Within DFT-HSE06, the Hf_Sc defect (site 1 of 3) in Sc3In3AlN7 in R3m (1 out of 9) is found to have a computed widest DOS gap near the Fermi level EF of 1.806 eV and a computed HOMO-LUMO gap of 0.000 eV.

CuZn2AlS4 in I-42m was studied in DFT-HSE06, where its computed widest DOS gap near the Fermi level EF equals 3.087 eV and its computed HOMO-LUMO gap equals 3.087 eV.